{"compound": "InO₄ScZn", "space_group": "No. 160", "system": "at the lattice parameters of InGaZnO₄", "method": "r2SCAN+rVV10", "CBM effective mass [m_e]": 0.30}
{"compound": "HfZrO₄ (HZO)", "system": "nanosheet, uniaxial strain εyy = +2%, y in-plane and ⊥ shortest lattice vector", "method": "DFT-PBEsol", "strain energy [meV/atom]": 5.623, "2D uniaxial stress σ (positive in tension) [N/m]": 3.110}